Within r²SCAN, tetragonal Mg2CoAuN (magnesium cobalt gold nitride) (P4/mmm) is found to have an electronic density of states at the Fermi level N(EF) of 0.24 per eV per atom.
rhombohedral ordered K0.5Na0.5CaBr3 (R3) was studied in r2SCAN+rVV10, where its electron mass m* in the basal (ab) plane equals 0.36 mₑ and its effective electron mass in the c direction equals 0.41 mₑ.
Tl3YNp2Se6 (C2/m) was studied in r2SCAN+rVV10, where its Tl 6s orbital occupancy per atom equals 1.9, its VBM-referenced center of mass of the occupied Tl 6s partial DOS equals -5.23 eV, its Tl 6p orbital occupancy per atom equals 0.9, its Y 4d orbital occupancy per atom equals 1.8, its Np 6d orbital occupancy per atom equals 1.9 and its Np 5f orbital occupancy per atom equals 4.2.
tetragonal Cr4Mn5Al intermetallic (P4/mmm) was studied in r²SCAN, where its maximum ρλ over the transport axes equals 28.4 ×10⁻¹⁶ Ω m² and its transport spin polarization Pt equals 52 %.